Computed values

Task: estimate the GGA-PBEsol result for NaLiTiF6 (space group P312) (remark: without LO-TO splitting).
Answer: highest Γ-point phonon frequency 589 1/cm

Q: What does HSE give for MoRh2Zn (space group P4/mmm) (remark: without LO-TO splitting)?
A: The highest Γ-point phonon frequency is 250 1/cm.

Task: estimate the PET-OMat-S (machine-learned potential) result for In2Al2As3Sb (space group R3m) (remark: without LO-TO splitting).
Answer: highest Γ-point phonon frequency 342 1/cm

Q: What does PBEsol+DMFT give for Nb2VAu (space group Ama2) (on the lattice of Nb2VRh)?
A: The maximum long-time d-shell magnetic moment in the paramagnetic phase is 0.762 μB, the highest instantaneous on-site magnetic moment of the d electrons is 2.022 μB and the quasiparticle mass renormalisation is 1.436.